Relaxed structures from a DFT study of S on Te's site at the perfect screw dislocation in ZnTe (F-43m)

They can include metastable forms and reference structures, such as a clean host or a free molecule. Learned potentials proposed many of the starting structures, and made any amorphous part.

The defect in the dipole's cell (STe287Zn288, charge -2), relaxed in r2SCAN:
576
Lattice="22.9788 -21.1906 2.1604 22.2197 21.1906 -2.162 0 0 17.2967" pbc="T T T"
Zn 32.449 11.051 -1.006
Te 14.897 10.091 -0.881
Te 29.928 10.232 -0.791
Zn 17.401 10.964 -0.697
Te 17.399 13.603 -0.686
Zn 27.397 14.593 -0.659
Te 19.94 6.568 -0.571
Te 27.45 6.652 -0.592
Te 22.421 10.13 -0.602
Zn 24.914 11.039 -0.627
Te 24.905 13.691 -0.574
Zn 19.883 14.514 -0.567
Zn 22.432 7.479 -0.533
Zn 19.973 3.92 -0.385
Zn 27.497 3.992 -0.387
Te 19.865 17.156 -0.418
Zn 22.334 18.076 -0.375
Te 22.243 20.72 -0.09
Zn 17.654 0.372 0.04
Zn 25.065 0.453 0.001
Te 15.208 -0.556 0.14
Zn 32.217 0.807 0.339
Te 6.106 3.16 0.34
Te 27.721 -3.96 0.409
Zn 30.219 -3.034 0.46
Zn 38.626 3.79 0.547
Zn 15.232 -3.174 0.553
Zn 8.555 4.111 0.633
Te 32.834 -7.464 0.834
Te 8.596 6.733 0.754
Te 36.077 2.965 0.912
Zn 12.745 -6.669 0.97
Te 12.742 -4.035 0.969
Zn 35.451 0.26 1.039
Zn 33.709 7.505 1.032
Te 11.12 10.161 1.006
Zn 35.353 -6.611 1.133
Te 35.371 -3.982 1.092
Zn 11.13 7.514 1.115
Te 33.711 10.162 1.117
Zn 13.637 11.007 1.242
Te 10.223 -7.484 1.259
Zn 31.346 4.031 1.298
Te 31.201 6.696 1.313
Te 13.691 2.95 1.404
Te 16.168 6.534 1.439
Zn 28.675 11.087 1.402
Zn 7.662 -3.082 1.55
Te 18.663 10.082 1.481
Te 26.181 10.179 1.524
Te 28.673 13.739 1.475
Zn 16.134 14.502 1.459
Zn 37.853 -3.113 1.556
Zn 16.181 3.872 1.627
Te 23.7 6.618 1.637
Zn 18.668 7.433 1.567
Zn 26.195 7.525 1.566
Zn 21.155 10.992 1.556
Te 21.149 13.641 1.592
Zn 23.635 14.552 1.604
Te 5.153 -3.941 1.67
Te 28.821 3.106 1.718
Te 21.252 3.051 1.812
Zn 23.738 3.967 1.817
Te 23.609 17.202 1.761
Te 37.859 -0.516 2.015
Te 7.421 -0.41 1.972
Zn 28.796 0.433 2.11
Zn 40.284 0.393 2.071
Zn 2.471 0.47 2.079
Te 18.906 -0.515 2.228
Te 26.303 -0.433 2.19
Zn 13.82 0.317 2.2
Zn 21.365 0.414 2.162
Zn 9.683 0.701 2.439
Te 21.598 -18.143 2.477
Zn 24.065 -17.21 2.457
Te 23.972 -3.993 2.5
Zn 18.969 -3.157 2.522
Zn 26.46 -3.062 2.53
Zn 4.831 4.046 2.516
Te 24.057 -14.564 2.636
Te 40.043 3.009 2.622
Zn 18.986 -13.788 2.724
Zn 26.539 -13.638 2.691
Te 26.552 -10.993 2.741
Zn 21.503 -10.207 2.721
Te 21.51 -7.556 2.685
Zn 24 -6.636 2.662
Te 16.493 -4.068 2.706
Te 31.599 -3.867 2.713
Zn 32.193 0.926 2.701
Te 19.014 -11.125 2.806
Te 29.061 -7.431 2.781
Zn 16.504 -6.708 2.824
Te 9.867 3.262 2.825
Te 16.496 -14.706 2.874
Zn 29.048 -10.072 2.867
Zn 31.574 -6.51 2.936
Zn 14.007 -10.213 3.041
Te 14.005 -7.566 3.096
Zn 35.011 4.034 3.123
Zn 11.502 -3.086 3.163
Zn 34.161 -3.053 3.218
Te 34.994 6.678 3.17
Te 36.611 -7.545 3.336
Te 12.395 6.589 3.335
Zn 32.449 11.052 3.321
Te 11.643 -0.492 3.428
Te 34.36 -0.455 3.399
Te 14.895 10.093 3.44
Zn 8.964 -6.577 3.468
Zn 12.444 3.938 3.451
Zn 29.957 7.541 3.515
Te 29.94 10.198 3.529
Te 8.973 -3.915 3.639
Te 32.484 3.394 3.597
Zn 14.913 7.446 3.558
Zn 17.4 10.965 3.623
Te 17.396 13.606 3.631
Te 39.106 -4.058 3.731
Te 27.46 6.653 3.718
Te 22.423 10.13 3.721
Zn 24.916 11.037 3.695
Te 24.907 13.689 3.749
Zn 27.399 14.594 3.666
Zn 27.531 3.998 3.841
Te 19.942 6.569 3.752
Zn 22.434 7.48 3.786
Zn 19.882 14.514 3.755
Zn 3.869 -3.075 3.874
Zn 41.573 -3.149 3.916
Te 17.487 3.002 3.853
Zn 19.972 3.921 3.937
Te 19.863 17.158 3.905
Zn 22.335 18.078 3.949
Te 25.024 3.103 3.986
Te 41.525 -0.508 4.221
Te 3.732 -0.427 4.202
Zn 6.163 0.544 4.19
Te 22.248 20.721 4.242
Te 30.202 -0.309 4.276
Zn 43.969 0.42 4.271
Zn 25.081 0.462 4.316
Te 22.617 -0.468 4.352
Zn 36.675 0.273 4.358
Zn 17.654 0.374 4.364
Te 15.208 -0.554 4.465
Te 25.349 -18.084 4.592
Zn 22.717 -3.109 4.637
Zn 20.297 -17.263 4.67
Te 20.236 -4.028 4.697
Te 27.781 -3.906 4.719
Te 6.104 3.16 4.664
Zn 22.782 -13.697 4.809
Te 25.29 -7.479 4.836
Zn 20.259 -6.672 4.845
Zn 30.279 -2.926 4.755
Te 20.298 -14.613 4.858
Te 27.812 -14.506 4.854
Te 22.791 -11.048 4.877
Zn 25.282 -10.126 4.892
Zn 27.789 -6.551 4.909
Zn 15.233 -3.172 4.877
Zn 38.753 3.882 4.876
Zn 17.776 -10.218 4.986
Te 17.772 -7.573 4.975
Zn 8.553 4.11 4.957
Zn 15.284 -13.732 5.073
Zn 30.298 -13.593 5.051
Te 30.312 -10.957 5.054
Te 36.301 2.95 5.115
Te 8.594 6.731 5.078
Te 15.28 -11.08 5.174
Te 32.831 -7.465 5.153
Zn 32.831 -10.109 5.28
Zn 12.747 -6.668 5.294
Te 12.742 -4.033 5.294
Te 11.117 10.156 5.329
Zn 11.128 7.511 5.439
Zn 33.724 7.528 5.376
Zn 35.358 -6.646 5.471
Te 35.361 -4.026 5.464
Te 33.714 10.179 5.455
Te 10.224 -7.483 5.586
Zn 13.637 10.99 5.573
Te 13.69 2.95 5.727
Te 31.195 6.748 5.698
Zn 28.682 11.074 5.716
Zn 31.193 4.11 5.789
Te 16.166 6.536 5.762
Te 18.662 10.08 5.8
Te 26.185 10.173 5.845
Te 28.675 13.73 5.796
Zn 16.138 14.474 5.789
Zn 37.851 -3.173 5.898
Zn 7.663 -3.082 5.874
Zn 18.667 7.432 5.888
Zn 26.2 7.519 5.883
Zn 21.154 10.991 5.878
Te 21.148 13.639 5.913
Zn 23.635 14.55 5.926
Te 5.154 -3.941 5.994
Zn 16.18 3.874 5.95
Te 23.703 6.62 5.957
Te 21.259 3.055 6.131
Te 28.737 3.158 6.061
Zn 23.748 3.972 6.121
Te 23.61 17.2 6.084
Te 7.418 -0.411 6.296
Zn 28.845 0.511 6.345
Zn 40.306 0.37 6.439
Zn 2.476 0.471 6.406
Te 37.894 -0.584 6.466
Te 26.367 -0.415 6.493
Zn 13.815 0.318 6.522
Zn 21.368 0.418 6.482
Te 18.909 -0.511 6.551
Te 21.604 -18.133 6.792
Zn 24.072 -17.205 6.778
Te 23.997 -3.975 6.82
Zn 18.973 -3.152 6.846
Zn 26.491 -3.054 6.838
Zn 9.679 0.7 6.763
Zn 4.83 4.045 6.84
Te 24.06 -14.558 6.959
Zn 26.542 -13.636 7.014
Zn 21.526 -10.186 7.046
Te 21.527 -7.537 7.008
Zn 24.018 -6.621 6.983
Te 16.496 -4.062 7.031
Te 31.577 -3.884 7.043
Te 40.089 2.999 6.955
Zn 19.033 -13.749 7.052
Te 19.037 -11.094 7.131
Te 26.552 -10.991 7.064
Te 29.057 -7.432 7.103
Zn 16.508 -6.701 7.15
Te 9.864 3.26 7.15
Te 16.547 -14.642 7.193
Zn 29.047 -10.074 7.189
Zn 31.571 -6.529 7.26
Zn 14.014 -10.202 7.371
Te 14.008 -7.556 7.424
Te 34.301 -0.507 7.415
Zn 35.06 3.904 7.364
Zn 11.5 -3.086 7.488
Te 34.992 6.576 7.467
Zn 34.103 -3.093 7.602
Te 36.612 -7.566 7.673
Te 12.394 6.586 7.659
Zn 32.45 11.059 7.657
Zn 8.964 -6.578 7.794
Te 11.64 -0.492 7.752
Zn 12.442 3.936 7.776
Te 14.893 10.088 7.772
Te 32.474 3.257 7.95
Zn 14.911 7.442 7.886
Zn 29.931 7.584 7.879
Te 29.932 10.227 7.872
Zn 17.402 10.949 7.948
Te 8.972 -3.917 7.964
Te 22.423 10.129 8.044
Zn 24.918 11.034 8.017
Te 17.402 13.585 7.957
Zn 27.4 14.587 7.987
Te 39.111 -4.089 8.068
Te 19.941 6.571 8.075
Te 27.447 6.668 8.058
Zn 22.434 7.48 8.108
Te 24.907 13.686 8.072
Zn 19.884 14.505 8.081
Zn 41.575 -3.161 8.247
Zn 3.869 -3.076 8.198
Te 17.49 3.004 8.175
Zn 27.476 4.019 8.211
Te 19.868 17.146 8.23
Zn 32.283 0.692 8.264
Te 24.996 3.102 8.318
Zn 19.977 3.924 8.258
Zn 22.336 18.072 8.273
Te 3.732 -0.429 8.53
Zn 6.163 0.543 8.516
Te 41.542 -0.524 8.576
Zn 43.98 0.417 8.609
Zn 25.103 0.461 8.619
Te 22.25 20.713 8.577
Te 22.631 -0.468 8.664
Te 30.006 -0.418 8.662
Zn 36.409 0.311 8.709
Zn 17.647 0.376 8.683
Te 15.203 -0.554 8.787
Te 25.347 -18.083 8.917
Zn 20.332 -17.264 9.007
Te 20.239 -4.028 9.018
Zn 22.722 -3.109 8.956
Te 6.101 3.158 8.989
Zn 22.792 -13.697 9.138
Te 27.76 -3.93 9.054
Zn 30.284 -3.064 9.146
Te 20.311 -14.613 9.188
Te 27.81 -14.507 9.178
Te 22.794 -11.048 9.204
Zn 25.283 -10.132 9.219
Te 25.283 -7.486 9.163
Zn 20.259 -6.675 9.168
Zn 27.781 -6.575 9.238
Zn 15.232 -3.171 9.201
Zn 38.764 3.849 9.191
Zn 17.769 -10.228 9.311
Te 17.77 -7.58 9.3
Zn 8.551 4.108 9.282
Zn 15.279 -13.761 9.396
Zn 30.296 -13.595 9.375
Te 30.308 -10.96 9.378
Te 36.28 2.948 9.447
Te 8.592 6.729 9.403
Te 15.271 -11.104 9.499
Te 32.826 -7.475 9.479
Zn 32.828 -10.118 9.605
Zn 12.746 -6.665 9.622
Te 12.741 -4.032 9.62
Zn 33.736 7.473 9.687
Te 11.115 10.152 9.654
Zn 35.352 -6.659 9.803
Te 35.35 -4.038 9.802
Zn 11.127 7.507 9.763
Te 33.714 10.136 9.769
Te 10.223 -7.479 9.916
Zn 13.632 10.996 9.901
Te 31.199 6.708 10.016
Te 13.69 2.949 10.052
Te 16.167 6.533 10.088
Te 18.662 10.078 10.131
Zn 28.672 11.084 10.06
Te 28.671 13.736 10.127
Zn 16.136 14.461 10.105
Zn 37.841 -3.173 10.217
Zn 7.662 -3.084 10.199
Zn 31.189 4.074 10.171
Zn 18.668 7.43 10.215
Zn 26.185 7.527 10.223
Te 26.177 10.179 10.176
Zn 21.155 10.988 10.203
Te 21.149 13.635 10.24
Te 5.155 -3.946 10.317
Zn 16.182 3.871 10.274
Te 23.695 6.619 10.285
Zn 23.636 14.547 10.25
Te 28.723 3.146 10.4
Te 23.611 17.197 10.408
Te 21.253 3.053 10.458
Zn 23.74 3.972 10.466
Te 7.421 -0.412 10.62
Te 37.804 -0.585 10.723
Zn 2.475 0.468 10.735
Te 26.319 -0.431 10.83
Zn 13.817 0.317 10.848
Zn 21.358 0.415 10.788
Zn 40.233 0.353 10.752
Zn 28.772 0.519 10.782
Te 18.9 -0.516 10.865
Te 21.612 -18.138 11.135
Zn 24.077 -17.208 11.111
Te 23.981 -3.985 11.146
Zn 9.683 0.7 11.088
Zn 18.968 -3.157 11.166
Zn 26.473 -3.071 11.176
Zn 4.829 4.042 11.169
Te 24.06 -14.562 11.289
Zn 26.542 -13.641 11.341
Te 21.519 -7.546 11.334
Zn 24.01 -6.631 11.31
Te 40.052 2.98 11.298
Zn 19.023 -13.763 11.376
Te 26.548 -10.997 11.391
Zn 21.518 -10.195 11.371
Te 29.049 -7.443 11.433
Te 16.492 -4.069 11.353
Te 31.574 -3.91 11.401
Te 16.536 -14.668 11.518
Te 19.029 -11.107 11.456
Zn 29.044 -10.085 11.517
Zn 16.503 -6.71 11.473
Te 9.866 3.26 11.474
Zn 31.566 -6.557 11.595
Zn 14.007 -10.218 11.694
Te 14.003 -7.571 11.748
Zn 11.5 -3.087 11.815
Te 34.257 -0.495 11.777
Zn 35.039 3.874 11.755
Te 34.981 6.553 11.802
Zn 34.108 -3.089 11.939
Te 36.601 -7.559 12.01
Te 12.395 6.587 11.984
Zn 32.449 11.035 11.972
Zn 8.962 -6.577 12.123
Te 11.642 -0.493 12.079
Zn 12.444 3.937 12.1
Te 14.895 10.088 12.095
Zn 14.913 7.442 12.21
Zn 29.937 7.543 12.211
Te 29.934 10.197 12.193
Te 8.971 -3.916 12.29
Zn 17.401 10.96 12.276
Zn 24.911 11.037 12.347
Te 17.397 13.598 12.287
Zn 27.394 14.598 12.313
Te 39.115 -4.109 12.365
Te 32.455 3.258 12.351
Te 19.939 6.567 12.402
Te 27.442 6.661 12.385
Zn 22.43 7.479 12.439
Te 22.419 10.128 12.371
Te 24.904 13.689 12.399
Zn 19.882 14.51 12.404
Zn 3.869 -3.078 12.52
Te 17.487 2.999 12.501
Zn 41.569 -3.162 12.564
Zn 19.971 3.919 12.587
Zn 27.503 4.016 12.583
Te 19.863 17.15 12.553
Zn 22.332 18.071 12.595
Zn 32.258 0.694 12.691
Te 25.007 3.103 12.65
Zn 6.167 0.543 12.84
Te 41.498 -0.532 12.884
Te 3.738 -0.43 12.854
Zn 43.939 0.406 12.925
Zn 25.036 0.462 12.942
Te 22.246 20.714 12.884
Te 22.584 -0.478 12.981
Te 29.976 -0.43 13.001
Zn 17.653 0.371 13.009
Te 15.207 -0.559 13.112
Zn 36.396 0.3 13.079
Te 25.346 -18.087 13.25
Zn 20.3 -17.283 13.34
Te 20.224 -4.039 13.342
Zn 22.705 -3.119 13.282
Te 6.106 3.159 13.314
Te 27.739 -3.941 13.386
Te 20.295 -14.628 13.515
Te 27.809 -14.511 13.505
Zn 22.777 -13.709 13.463
Te 22.783 -11.059 13.529
Zn 25.273 -10.142 13.545
Te 25.273 -7.497 13.489
Zn 20.248 -6.685 13.493
Zn 15.23 -3.176 13.525
Zn 30.26 -3.08 13.493
Zn 38.678 3.817 13.542
Zn 17.76 -10.241 13.636
Te 17.76 -7.592 13.624
Zn 27.772 -6.585 13.569
Zn 8.555 4.109 13.607
Zn 15.266 -13.781 13.724
Zn 30.295 -13.6 13.701
Te 30.307 -10.966 13.704
Te 8.595 6.73 13.728
Te 15.263 -11.122 13.822
Te 32.823 -7.485 13.808
Zn 32.828 -10.125 13.932
Zn 12.743 -6.676 13.946
Te 12.74 -4.041 13.943
Te 36.207 2.918 13.851
Zn 33.708 7.468 14.019
Te 11.119 10.156 13.981
Zn 35.334 -6.622 14.133
Te 35.334 -4.002 14.143
Zn 11.129 7.511 14.089
Te 33.709 10.13 14.093
Te 10.222 -7.497 14.235
Zn 13.636 11.002 14.221
Te 13.691 2.949 14.376
Te 16.168 6.533 14.412
Te 31.19 6.676 14.355
Zn 28.669 11.089 14.367
Te 28.67 13.74 14.444
Zn 16.138 14.498 14.439
Zn 37.861 -3.151 14.483
Zn 7.662 -3.081 14.524
Zn 18.667 7.432 14.541
Te 18.661 10.081 14.455
Te 26.177 10.177 14.499
Zn 21.153 10.992 14.53
Te 5.153 -3.939 14.643
Zn 16.181 3.871 14.6
Te 23.695 6.616 14.611
Zn 26.187 7.523 14.555
Te 21.147 13.639 14.564
Zn 23.633 14.552 14.576
Zn 31.277 4.035 14.694
Te 23.608 17.201 14.733
Te 21.252 3.048 14.784
Te 28.761 3.136 14.75
Zn 23.738 3.966 14.794
Te 7.422 -0.409 14.946
Te 37.722 -0.652 15.083
Te 26.241 -0.444 15.131
Zn 40.12 0.29 15.054
Zn 21.36 0.411 15.13
Zn 2.472 0.468 15.052
Zn 28.68 0.5 15.088
Te 18.901 -0.52 15.197
Zn 13.82 0.316 15.172
Zn 24.057 -17.217 15.437
Zn 9.685 0.701 15.412
Te 21.588 -18.149 15.466
Te 23.962 -3.998 15.471
Zn 18.965 -3.162 15.494
Zn 26.452 -3.076 15.507
Zn 4.83 4.045 15.49
Te 24.051 -14.57 15.613
Zn 23.996 -6.642 15.635
Te 40.007 2.944 15.625
Zn 19.001 -13.781 15.703
Zn 26.534 -13.646 15.666
Te 26.545 -11.002 15.715
Zn 21.504 -10.208 15.696
Te 21.506 -7.558 15.658
Te 16.489 -4.075 15.679
Te 31.579 -3.906 15.715
Te 16.514 -14.693 15.846
Te 19.015 -11.123 15.781
Zn 29.041 -10.085 15.84
Te 29.049 -7.445 15.759
Zn 16.498 -6.716 15.799
Te 9.868 3.261 15.799
Zn 31.566 -6.545 15.916
Zn 14.003 -10.23 16.019
Te 14 -7.58 16.072
Zn 11.501 -3.088 16.136
Te 34.932 6.522 16.136
Zn 34.078 -2.898 16.227
Te 34.116 -0.304 16.18
Zn 34.626 3.855 16.242
Te 36.613 -7.554 16.318
Te 12.396 6.588 16.309
Zn 8.962 -6.579 16.44
Te 11.644 -0.494 16.4
Zn 12.445 3.937 16.424
Zn 14.914 7.444 16.533
Zn 29.931 7.594 16.511
Te 8.972 -3.917 16.611
S 32.37 3.234 16.582
Te 39.105 -4.071 16.701
Zn 3.867 -3.075 16.846
Te 17.488 3 16.825
Zn 41.566 -3.16 16.892
Te 25.001 3.095 16.975
Te 29.888 -0.456 17.21
Te 41.511 -0.519 17.172
Te 3.733 -0.428 17.176
Zn 43.952 0.409 17.234
Zn 6.164 0.544 17.164
Te 22.6 -0.479 17.321
Te 25.348 -18.087 17.568
Zn 22.704 -3.12 17.612
Zn 20.254 -17.302 17.668
Te 20.223 -4.043 17.669
Te 20.28 -14.643 17.838
Te 27.812 -14.507 17.828
Zn 22.764 -13.719 17.787
Te 25.263 -7.508 17.812
Zn 20.243 -6.69 17.819
Te 22.775 -11.069 17.852
Zn 25.265 -10.151 17.868
Te 17.755 -7.603 17.949
Zn 27.758 -6.593 17.89
Zn 15.234 -13.82 18.048
Zn 30.298 -13.592 18.024
Te 30.313 -10.957 18.028
Zn 17.743 -10.256 17.961
Te 15.247 -11.149 18.147
Zn 32.833 -10.108 18.256
